GaSc5Y2N8 [P4/mmm], (001)-plane biaxial strain: +1%
functional: SevenNet-l3i5 (machine-learned potential)
volume: 12.4 Å³/atom

TiCrN2 [P4/mmm], under uniaxial strain of +2.4% in the [001] direction
functional: r²SCAN
volume: 9.4 Å³/atom